Computed values

r2SCAN+rVV10 run on unsupported 8-cation-layer Hf0.5Zr0.5O2 (112) slab cleaved from the tetragonal P42/nmc phase, 5 H2O adsorbed on each side of the slab per 37 Å² cell, Hf and Zr on alternating planes, indexed to a 3.6 × 3.6 × 5.2 Å bulk cell (remark: not checked against measurements; it may have no barrier to the lower form; some molecules are loosely bound and turn easily; sensitive to the arrangement of H; only metastable) finished: interlayer relaxation between cation layers 7 and 8 relative to the bulk (numbered from the surface with the higher vacuum level) = -1.6 %